First-principles data

Compound	Case	Method	Result
Gd-doped monoclinic HfO₂ (P21/c) with Gd on 6.25% of cation sites and charge-compensating vacancies on 1.56% of O sites	+3% biaxial strain relative to the polar phase's (001) plane, lowest-energy orientation for this phase, one Hf₃₀Gd₂O₆₃ SQS cell	r²SCAN+rVV10	average Born effective charge of Gd 3.93 e; average Born effective charge of Hf 5.10 e; average Born effective charge of O -2.55 e
Gd-doped monoclinic HfO₂ (P21/c) with Gd on 12.5% of cation sites and charge-compensating vacancies on 3.12% of O sites	-2% biaxial strain relative to the polar phase's (001) plane, lowest-energy orientation for this phase, one Hf₂₈Gd₄O₆₂ SQS cell	r²SCAN+rVV10	average Born effective charge of Gd 3.98 e; average Born effective charge of Hf 5.09 e; average Born effective charge of O -2.56 e
polar orthorhombic (Pca2_1) Hf₀.₅Zr₀.₅O₂, Gd on 6.25% of cation sites, Ce on 3.12% of cation sites, compensating O vacancies on 1.56% of O sites	zero stress, one Zr₁₅Hf₁₄Gd₂CeO₆₃ special quasirandom structure (SQS)	r²SCAN+rVV10	average Born effective charge of Gd 4.06 e; average Born effective charge of Hf 5.24 e; average Born effective charge of Zr 5.32 e; average Born effective charge of Ce 5.27 e; average Born effective charge of O -2.64 e
polar Pca2₁ phase of ZrO₂ with 6.25 cat.% Gd and compensating vacancies on 1.56% of O sites	(111) film, biaxial strain ε = -1%, one quasi-random cation arrangement in a Zr₃₀Gd₂O₆₃ cell	r²SCAN+rVV10	average Born effective charge of Gd 4.06 e; average Born effective charge of Zr 5.35 e; average Born effective charge of O -2.68 e
Gd,F-codoped polar orthorhombic HfO₂ (Pca2₁) with Gd on 6.25% of cation sites and F on 3.12% of anion sites	zero stress, one Hf₃₀Gd₂O₆₂F₂ special quasirandom structure (SQS)	r²SCAN+rVV10	average Born effective charge of Gd 4.04 e; average Born effective charge of Hf 5.18 e; average Born effective charge of O -2.58 e; average Born effective charge of F -1.56 e